Computed values

DFT-HSE06 gives LiCa₂AgCl₆ in R3, #146 (biaxial ε∥ = +1%, (0001) plane) a lattice constant a of 6.890 Å, a lattice constant c of 18.45 Å, a density of 2.677 g/cm³, a mean distance to the nearest neighbour of 2.622 Å, a shortest distance from Cl to its first shell of neighbours of 2.532 Å and a longest distance from Cl to its first shell of neighbours of 3.048 Å.

DFT-r2SCAN predicts that ordered Hf₀.₇₅Zr₀.₂₅O₂ in R3̄m, #166 (at 10 GPa) has a lattice constant a of 3.529 Å, a lattice constant c of 34.58 Å, a density of 10.08 g/cm³, a mean distance to the nearest neighbour of 2.154 Å, a shortest distance from Hf to its first shell of neighbours of 2.149 Å and a longest distance from Hf to its first shell of neighbours of 2.159 Å.